At the r2SCAN level, BaSi6ON8 (space group Imm2) shows a high-frequency edge of the phonon DOS of 1238 1/cm, a highest zone-centre LO frequency of 1238 1/cm, an average phonon frequency ⟨ω⟩ of 570 1/cm, a first-moment Debye temperature of 1094 K, a widest phononic band gap of 43 1/cm and a zero-point vibrational energy of 106.0 meV per atom.
At the HSE06 + spin-orbit coupling level, electrons in monoclinic RbTaO3 (space group C2/m) shows a (S²σ/τ)_max at room temperature of 5.1 ×10¹⁰ W/(m K² s), a (S²σ/τ)_max at T = 600 K of 5.1 ×10¹⁰ W/(m K² s) and a (S²σ/τ)_max at T = 900 K of 4.1 ×10¹⁰ W/(m K² s).
At the r²SCAN+rVV10 level, Mo2Te3Se (space group P3m1) shows a 298 K rms displacement ⟨u_c²⟩^(1/2) of molybdenum atoms of 0.070 Å, a u$_{rms}$,⊥c(Mo, 298 K) of 0.075 Å, a 298 K rms displacement ⟨u_c²⟩^(1/2) of tellurium atoms of 0.076 Å, a u$_{rms}$,⊥c(Te, 298 K) of 0.080 Å, a 298 K rms displacement ⟨u_c²⟩^(1/2) of selenium atoms of 0.076 Å and a u$_{rms}$,⊥c(Se, 298 K) of 0.083 Å.
At the r2SCAN level, CuBe2GaS4 (space group I-42m) shows a 298 K rms displacement ⟨u_c²⟩^(1/2) of sulfur atoms of 0.077 Å and a u$_{rms}$,⊥c(S, 298 K) of 0.077 Å.
At the r2SCAN level, Na4SiO4 (space group P-1) shows a strongest IR peak position of 903 1/cm, an integrated intensity of the strongest infrared absorption band of 648 km/mol, an infrared intensity sum of 3343 km/mol and a wavenumber of the highest-lying longitudinal polar phonon of 976 1/cm.
According to r2SCAN, HgCuBa$_2$O$_4$ (space group #123) has a calculated E$_{gap}$ of 0.4 eV.
At the r2SCAN level, CrAlSe$_3$ (space group #62) shows a percent change in lattice parameter a per 1% change in volume of 0.44, a per cent change in b-axis length for a unit-cell volume change of 1 per cent of 0.22 and a % change in c per 1% change in cell volume of 0.34.
According to r²SCAN+U, V$_3$MnO$_8$ (space group #8) has an average phonon frequency ⟨ω⟩ of 384 1/cm, a first-moment Debye temperature of 736 K, a widest phononic band gap of 127 1/cm, a zero-point vibrational energy of 71.4 meV per atom and a constant-volume specific heat (Cv, 298 K) of 0.664 J/(g K).
According to r2SCAN, Zn$_2$LiRbO$_3$ (space group #136) has a 1D u$_{rms}$(Rb) at 0 K of 0.048 Å, a 1D u$_{rms}$(Li) at 0 K of 0.075 Å, a 1D u$_{rms}$(Zn) at 0 K of 0.042 Å and a 1D u$_{rms}$(O) at 0 K of 0.058 Å.
According to r²SCAN+rVV10, Sn$_2$Ca$_3$S$_7$ (space group #173) (at 600 K) has a 3rd-order/2nd-order force ratio in percent for thermal displacements with classical statistics of 27, a % of heat-carrying phonon scattering from 4ph processes of 12 and a percentage contribution of tunneling to thermal conductivity of 24.
According to r2SCAN, HNaO₄SiZn (space group P2₁2₁2₁, No. 19) has a Na rms displacement from equilibrium along a, ⟨u_a²⟩^(1/2), at 298 K of 0.120 Å, an rms displacement of Na along the b axis at 298 K of 0.139 Å, a 298 K rms displacement ⟨u_c²⟩^(1/2) of sodium atoms of 0.136 Å, a Zn rms displacement from equilibrium along a, ⟨u_a²⟩^(1/2), at 298 K of 0.092 Å, an rms displacement of Zn along the b axis at 298 K of 0.090 Å and a 298 K rms displacement ⟨u_c²⟩^(1/2) of zinc atoms of 0.089 Å.
At the r2SCAN level, Pt$_2$FeO$_6$ (space group #162) (at 300 K) shows a wavenumber below which vibrational modes carry 50% of the heat current of 91 1/cm and a wavenumber below which vibrational modes carry 90% of the heat current of 280 1/cm.
At the r²SCAN + spin-orbit coupling level, hole transport in AuYO$_2$ (space group #166) shows an absolute Seebeck coefficient S(T = 300 K) at doping level N = 1e+18 cm⁻³ of 697 uV/K, an absolute Seebeck coefficient S(T = 300 K) at doping level N = 1e+19 cm⁻³ of 499 uV/K, an absolute Seebeck coefficient S(T = 300 K) at doping level N = 1e+20 cm⁻³ of 306 uV/K and an absolute Seebeck coefficient S(T = 300 K) at doping level N = 1e+21 cm⁻³ of 147 uV/K.
At the r²SCAN+rVV10 level, In$_2$AsP (space group #122) shows a constant-volume specific heat (Cv, 298 K) of 0.275 J/(g K).
According to r²SCAN+rVV10, CuSbTe$_2$ (space group #62) (remark: without LO-TO splitting) has a highest optical phonon frequency at Γ of 183 1/cm.
According to r2SCAN, LiTiO(PO4) (space group Pnma) has an ε$_s$ of 12.